Computed values

When LiIn2Ag (P4/mmm) is calculated with revTPSS (remark: doubtful: it includes the strain energy of another functional's geometry), the energy of mixing from LiAg3 and LiIn3 in the Pm-3m structure is -28.01 meV/atom.